[LDA] GaNi2O6Sb in R3, #146: enthalpy of formation = -1.36 eV atom⁻¹
[SCAN] In3Ir4Zn3 in P2/m, #10 (remark: doubtful: it includes the strain energy of another functional's geometry): enthalpy of formation = -0.07 eV atom⁻¹
[PBEsol] Ag3Co3Cu in Cm, #8: enthalpy of formation = 0.34 eV atom⁻¹
[PBEsol] AsAuSe in P2_1/m, #11: enthalpy of formation = 0.01 eV atom⁻¹
[HSE06] CuNiPtSc in Pmmm, #47 (remark: doubtful: it includes the strain energy of another functional's geometry): enthalpy of formation = -0.71 eV atom⁻¹
[HSE06] Fe3Pt2Rh in P3m1, #156: enthalpy of formation = -0.11 eV atom⁻¹
[r2SCAN] MoPtSnTe6 in P3m1, #156 (remark: doubtful: it includes the strain energy of another functional's geometry): enthalpy of formation = -0.16 eV atom⁻¹
[r2SCAN] Sr2MnReO6 in Fm-3m (remark: doubtful): enthalpy of formation = -2.49 eV atom⁻¹
[WC] CoBi2O6 in P-31m (remark: doubtful: it includes the strain energy of another functional's geometry): enthalpy of formation = -0.71 eV atom⁻¹
[HSE06] Se8Te2Zr5 in P3m1, #156 (remark: doubtful: it includes the strain energy of another functional's geometry): enthalpy of formation = -1.45 eV atom⁻¹
[PBEsol] FePt2Ga in P4/mmm: enthalpy of formation = -0.37 eV atom⁻¹
[HSE06] Al5As4In2Sb3 in R3m, #160 (remark: doubtful: it includes the strain energy of another functional's geometry): enthalpy of formation = -0.39 eV atom⁻¹
[r2SCAN+D3(BJ)] CaCl6Pd in R-3m, #166: enthalpy of formation = -1.34 eV atom⁻¹
[r2SCAN] CrRh4 in I4/m, #87: enthalpy of formation = -0.09 eV atom⁻¹
[MACE-MPA-0 (machine-learned potential)] Nb7Sn in I4/mmm, #139: enthalpy of formation = -0.05 eV atom⁻¹
[MS-PBEl] Ca2FO3Sc in P4/nmm, #129: enthalpy of formation = -3.22 eV atom⁻¹